{"compound": "Rb3UPu2S6", "space_group": "C2/m", "method": "r2SCAN+rVV10", "U atomic magnetic moment μ(U) [μ_B]": 2.42, "Pu atomic magnetic moment μ(Pu) [μ_B]": 4.84}
{"compound": "MgVB3", "space_group": "Cmcm", "method": "r2SCAN meta-GGA", "absorption cross section per unit volume of a small sphere in water from 400 to 700 nm [μm²/μm³]": 13, "absorption cross section per unit volume of a small sphere in water from 700 to 1350 nm [μm²/μm³]": 3.6}